HSE06 run on CaHfO3 (11-20) surface (R-3, #148), 11.0 Å thick film finished: VBM depth below vacuum = 7.0 eV
r2SCAN run on InAlO3, (100) film, about 10 Å thick (on the ordered crystal's own axes), with Se for the outermost O finished: VBM depth below vacuum = 6.1 eV